compound  space group  case  functional  remark  result
Al2B3N2P3  Cm, no. 8  -  MACE-MPA-0 (machine-learned potential)  -  B_0 87 GPa
SnW3S5Se3  P3m1, no. 156  -4.5% [11-20] uniaxial strain, lateral dimensions fixed  GFN1-xTB (tight binding)  doubtful: it relaxed to a cell whose proportions differ from the given one's by over 8%  density of electronic states g(E) within roughly 0.4 eV on either side of the Fermi level 0.162 states/eV per atom; E_strained − E_unstrained 21.64 meV/atom; tension-positive uniaxial stress -8.801 GPa
Na4B2O5  C2/c, no. 15  biaxially strained by -1% in the (100) plane  HSE06@PBE  -  calculated band-gap energy 5.48 eV
ordered K0.5Li0.5TaO3  R3, no. 146  biaxially strained by -1.5% in the (0001) plane  r²SCAN  -  calculated band-gap energy 3.59 eV